Computed values

B2GP-PLYP-D3(BJ)//ωB97X-D3(BJ) predicts that the reaction WO2(OH)(g) + e⁻ → WO(OH)⁺(g) + O(g) + 2e⁻ (remark: not checked against measurements) has a thermochemical onset at 0 K of 15.34 eV.
PBEsol gives orthorhombic Pca2_1 Hf0.5Zr0.5O2 with Al and Gd on 6.25% and 6.25% of the cation sites and compensating V_O on 3.12% of the O sites (cell and ions relaxed to zero stress, single Hf14Zr14Al2Gd2O62 SQS cell) (remark: not checked against measurements) a one third of the trace of the optical dielectric tensor of 5.16.
HSE06 + one-dimensional multiphonon theory gives a vacancy of Si next to interstitial Li in diamond cubic Si (space group Fd-3m) (net spin 2 μB at charge -1 and 1 μB at charge -2) (remark: the spin is unsure; such values missed their lab check badly, and real capture can be far faster) a direct non-radiative multiphonon capture cross-section for electrons at 300 K, defect initially in charge state -1 of 1.2e-16 cm², a direct non-radiative multiphonon capture cross-section for electrons at 150 K, defect initially in charge state -1 of 6.1e-17 cm², a direct non-radiative multiphonon capture cross-section for electrons at 450 K, defect initially in charge state -1 of 1.4e-16 cm², a nonradiative electron capture coefficient at 300 K, direct multiphonon emission, for a center initially in charge state -1 of 2.5e-09 cm³/s and a local Arrhenius activation energy of the electron-capture cross-section σn at about 300 K, trap charge -1 before capture of 0.02 eV.
rev-vdW-DF2 gives an adlayer of Cp on Rh(211) (surface cell area 1.78 nm²) an eΦ at an adsorbate coverage of 3.9 per nm² of 3.94 eV, an average net Bader charge on each adsorbate at 3.9 nm^-2 of -0.23 e, an eΦ at an adsorbate coverage of 4.5 per nm² of 4.15 eV and an average net Bader charge on each adsorbate at 4.5 nm^-2 of -0.24 e.